DFT results

ethylbenzene adlayer on Mo(111), 1.55 nm² cell, PhEt: ethylbenzene by rev-vdW-DF2 (remark: not checked against measurements) -> mean adsorption energy per adsorbate (negative if bound) (0.6 per nm²) -2.03 eV, mean adsorption energy per adsorbate (negative if bound) (1.9 per nm²) -2.15 eV, mean adsorption energy per adsorbate (negative if bound) (2.6 per nm²) -1.63 eV, mean adsorption energy per adsorbate (negative if bound) (3.9 per nm²) -1.00 eV
NO* adlayer on Ni–Si-terminated NiSi(010) (cell axes b < a < c), 1.16 nm² cell by r²SCAN+rVV10//rev-vdW-DF2 (remark: not checked against measurements) -> mean adsorption energy per adsorbate (negative if bound) (0.9 per nm²) -2.78 eV, mean adsorption energy per adsorbate (negative if bound) (3.5 per nm²) -2.83 eV, mean adsorption energy per adsorbate (negative if bound) (4.3 per nm²) -2.67 eV, mean adsorption energy per adsorbate (negative if bound) (5.2 per nm²) -2.50 eV, mean adsorption energy per adsorbate (negative if bound) (6.9 per nm²) -2.22 eV
Si-terminated Mo5Si3(110) with an adlayer of CH3, 1.01 nm² cell by RPBE//rev-vdW-DF2 (remark: not checked against measurements; the surface itself rearranges; at best metastable in rev-vdW-DF2; a forced packing, past saturation) -> mean adsorption energy per adsorbate (negative if bound) (13.9 per nm²) -0.46 eV
an adlayer of AlCl on Co(0001), 0.85 nm² cell by RPBE//rev-vdW-DF2 (remark: not checked against measurements) -> mean adsorption energy per adsorbate (negative if bound) (1.2 per nm²) -2.24 eV, mean adsorption energy per adsorbate (negative if bound) (5.9 per nm²) -2.19 eV, mean adsorption energy per adsorbate (negative if bound) (7.1 per nm²) -2.18 eV, mean adsorption energy per adsorbate (negative if bound) (8.2 per nm²) -2.13 eV, mean adsorption energy per adsorbate (negative if bound) (9.4 per nm²) -2.08 eV, mean adsorption energy per adsorbate (negative if bound) (10.6 per nm²) -1.87 eV